Calculated properties

Crystal	Symmetry	Functional	Result
CaTe	F-43m	r²SCAN+rVV10	net magnetic moment μ 0.00 Bohr magnetons per atom
Sr3P6O6N8	P-3	r2SCAN meta-GGA	formation energy -1.78 eV/atom
Fe5Co6Ge(123)	Immm	r2SCAN meta-GGA	work function φ 4.84 eV
KTlS	P2_1/m	r²SCAN+rVV10	formation energy -0.88 eV/atom